Calculations on CH₃C(O)₂CHC(CH₃)O* + O* -> CH₃C(O)₂CHC(CH₂)O* + OH* on Mo (110) with rev-vdW-DF2 (remark: this method missed its lab check; the barrier may be too low, as DFT didn't follow the whole path) yield an activation barrier from the separately adsorbed reactants of 1.28 eV.